Computed values

When monoclinic Al$_2$AgNi in C2/m is calculated with vdW-DF, the density of states within about 0.2 eV of the Fermi level is 0.381 states/eV per atom and the mean Fermi velocity is 6.723 10⁵ m/s.